orthorhombic CaN₄SrZr₂ (Imma, #74) by MACE-MPA-0 (machine-learned potential) => volume 14.1 Å³ per atom
CdSn5O6 (P1) by r²SCAN+D3(BJ) => lattice constant a 5.384 Å, cell parameter along the b axis 5.819 Å, cell parameter along the c axis 7.631 Å
rhombohedral Cu₂Ge₂Ni₃ (R3̄m, #166), neutral V_Cu center, 28-atom supercell, referenced to the pure elements by r²SCAN+rVV10 => E_form 0.82 eV
tetragonal Cu₄Y(001) slab (I4/mmm, #139), film thickness 6.7 Å by HSE (remark: doubtful: it includes the strain energy of another functional's geometry) => surface energy γ 1.17 J/m2
monoclinic ClCsO₂Rb(010) slab (Cm, #8), film thickness 4.9 Å by GGA-PBEsol (remark: doubtful: the reference from which the result counts may be unsound) => surface energy γ 0.17 J/m2
monoclinic EuGa(001) slab (C2/m, #12), film thickness 5.2 Å by PBEsol+U+SOC => calculated bandgap energy 0.00 eV
tetragonal In₄Mg₄Sn(001) slab (I4/mmm, #139), film thickness 6.6 Å by r²SCAN+SOC (remark: doubtful) => D(E) averaged from about 0.2 eV below to about 0.2 eV above E_F 0.487 states/eV per atom
FePdNi4 (C2/m), (100) surface, 3.8 Å film by EAM (force field) => surface energy γ 1.95 J/m2
tetragonal Mg₂Pd₃Pt₉Sc₂ (I4/mmm, #139) by HSEsol => calculated bandgap energy 0.00 eV
tetragonal TaW₇ (P4̄m2, #115) by SOGGA11 => D(E) averaged from about 0.4 eV below to about 0.4 eV above E_F 0.516 states/eV per atom
trigonal C₂NZr₃(101̄0) slab (P3̄m1, #164), film thickness 11.4 Å by SCAN+rVV10 => workfunction 4.19 eV
trigonal AsGa₆N₂P₃ (P3m1, #156), Te_As center, site fraction 1/4 by r²SCAN+rVV10 (remark: doubtful) => ΔE_sub 1.28 eV